Crystal, Space group, Case, Theory, Remark, Result
"Si3N4 (amorphous, surface F: 4.3 nm⁻², surface NH: 4.3 nm⁻²)", -, "etch step ClF3(g) → ClF2 (on a further N) + F (on the site's own Si), with none of the surface's bonds parted (the first reaction of ClF3 near the Si-N back bond of (*N)SiF3; once the site has reacted with 2 HF), at a site with one Si that starts bonded to F at 1.57, F at 1.58, F at 1.58 and N at 1.67 Å, 1.16 nm² cell", transition-state theory on r2SCAN+rVV10, "this method missed its lab check on barriers; another bond may react more easily; its edge-sharing tetrahedra may be unusually reactive; one patch of a glass that a learned potential made; one site of one small amorphous model; the surface is metastable, as it has a lower form", log10 of the rate constant in s⁻¹ for reaction from the adsorbed state at 25 °C 10.7; log10 of the rate constant in s⁻¹ for reaction from the adsorbed state at 250 °C 11.3; log10 of the rate constant in s⁻¹ for reaction from the adsorbed state at 600 °C 11.6
(10-10)-oriented AlN whose outermost Al atoms each carry one OH and whose outermost N atoms each carry one H, -, "surface O atom (bonded to H and Al, and to In of the adsorbate; donating an H bond to O; level with the adsorbate-free surface's top heavy atom) beside the adsorbed product of the step O-H* + InMe3 → O-InMe2* + CH4, coverage 1.08 per nm²", r2SCAN+rVV10, "the surface is metastable, as it has a lower form; the product may have lower forms", interatomic distance between bonded O and H atoms 0.98 angstrom; interatomic distance between bonded O and Al atoms 1.77 angstrom; surface–adsorbate O–In bond length 2.32 angstrom; d(H···O) of the donated H-bond 1.99 angstrom
zinc-blende CdTe, F-43m, "Ta on Cd's site, net spin 0 μB at charge +3 and 1 μB at charge +2", r2SCAN + one-dimensional multiphonon theory with HSE06 coupling, "other routes probably dominate; such values missed their lab check badly, and real capture can be far faster", hole capture cross section by direct multiphonon emission at 300 K for the defect in charge state +2 8.8e-24 cm²
rhombohedral dibismuth tritelluride, R-3m, "substitutional Zn on the Bi site (Zn_Bi), in the growth that favours it most, with chemical potentials relative to the elements of -1.07 eV for Zn and -0.67 eV for Bi", r2SCAN+rVV10 with HSE06 band edges + a hydrogenic model with r2SCAN's band mass, not checked against measurements, "E_f(q = 0, EF = E_VBM) 0.99 eV"
HF2⁻-mediated Si–O bond scission in the SiO2 model cluster Si(OSiH3)(OH)2-OSiH3 in water, -, "2 further explicit waters, etchant at 1 mol/L, associative path", PBE0-D3(BJ)/SMD//B3LYP-D4, this method missed its lab check, Gibbs free energy barrier at 25 °C (largest rise from the reactants or any preceding minimum) 51.9 kJ mol⁻¹; log10 of the pseudo-first-order Eyring rate constant per bond in s⁻¹ at 25 °C and 1 mol/L etchant 3.7
nitrogen-containing SiO2 on the (001) surface of silicon, -, O atom (bonded to 1 P at 1.63 Å and 1 Si at 1.63 Å with an angle of 126°; bonded to the added P; 4.4 Å into the amorphous SiO2 from the other interface) at a Si dangling bond (backed by three O) with P in place of the Si (charge 0; 5.9 Å into the amorphous SiO2 from the interface) in a stack, hybrid DFT (HSE06), one small model of the interface, ground-state O partial charge from intrinsic atomic orbitals -0.86 e
cassiterite (tin(IV) oxide), -, "substitutional Rh on the Sn site (Rh_Sn), charge +1, spin 1, about D2h symmetry, nucleus: O with 1 Rh at 1.95 Å and 2 Sn at 2.14 Å, 1.95 Å from the atom with the most spin, mean of 2 alike", hybrid DFT (HSE06), "the sign means little, as η is near 1", CQ(¹⁷O) 5.97 MHz; η 0.90
B_Ti in a-TiN, -, mean over sites, PBEsol on r2SCAN geometries, not checked against measurements; a learned potential made the glass; some hops differ from the host atom's; only 2 sites gave a value; sites were chosen for an easy hop of the host's atom, attractive interaction energy with a neighbouring Ti vacancy (negative if repulsive) 0.32 eV; activation energy offset from titanium self-diffusion by vacancy hopping (migration energy difference minus vacancy binding energy) -0.38 eV